- orthorhombic Pd6Pt2In (Immm): vdW-DF-C09 (remark: doubtful: it includes the strain energy of another functional's geometry) E_mix (ref. Pt8In and Pd8In, both I4/mmm) -16.43 meV/atom
- tetragonal Pd4Pt4In (I4/mmm): vdW-DF-C09 (remark: doubtful: it includes the strain energy of another functional's geometry) E_mix (ref. Pt8In and Pd8In, both I4/mmm) -27.03 meV/atom